DFT results

uncovered TiN(100) compared with amorphous SiO2 having an OH density of 4.1 nm⁻², initial uptake of TiCl4 after the inhibitor bis(dimethylamino)dimethylsilane (100 Pa; a full layer wherever it stays), under 10 Pa of precursor
functional: transition-state theory on rev-vdW-DF2//r2SCAN+rVV10 (no better than guessing on published processes)
remark: this method missed its lab check on sticking probabilities; first steps on ideal surfaces, not a film's selectivity; one patch of a glass that a learned potential made; the slab has a lower form; this approach missed its lab check on selectivity; uptake on SiO2 may be too high; uptake on TiN(100) may be too high
log10 of the uptake rate ratio, TiN(100) versus SiO2, 150 °C: 6.3
log10 of the uptake rate ratio, TiN(100) versus SiO2, 250 °C: 5.9